Computed values

AsPRh (P21/c) by DFT-PBEsol -> mean electron mass 0.39 electron masses
La2Pd5Pt (Pbam), neutral La-on-Pd antisite defect (LaPd) (site 1 of 3), simulation box of 32 atoms by DFT-r2SCAN -> density of states within about 0.4 eV of the Fermi level 0.262 states/eV per atom